Calculations on one N atom replacing one O atom in amorphous In-Ga-Zn oxide (In:Ga:Zn atomic ratio 2:1:3) (at an O site with original bond lengths of 1.85 and 2.10 Å (Zn–O) and 2.15 Å (In–O), EF at the CBM, relative to ½N₂ and ½O₂) with HSE06 (relaxed in HSE06) (remark: a learned potential made the glass; not checked against measurements, and a related check on crystals missed; one site in one model) yield a defect formation energy E^f[X^q] for q = +1 of 4.86 eV, a defect formation energy E^f[X^q] for q = 0 of 4.58 eV and a defect formation energy E^f[X^q] for q = -1 of 3.81 eV.
With HSE, we obtain for missing oxygen atom in an amorphous InGaZnO₄ network quenched at 270 K/ps (mean over 4 sites with 1 In + 1 Ga + 2 Zn around the O site, Fermi level at the conduction band minimum, against ½O2) (remark: a learned potential made the glass; not checked against measurements) a defect formation energy E^f[X^q] for q = +2 of 3.59 eV.